| formula | space group | case | functional | result |
|---|---|---|---|---|
| Sr2TiPbO6 | P4/mmm | - | GGA-PBE | compression modulus 126 GPa |
| WC | P63mc | at the lattice parameters of WN | r2SCAN meta-GGA | mean Fermi speed 3.936 10⁵ m/s |
| Fe5NiTe6 | P-3m1 | - | GGA-PBE | enthalpy of formation 0.02 eV/atom |
| WC-type NbN | - | - | rSCAN | density of states within about 0.2 eV of the Fermi energy 0.085 states/eV per atom |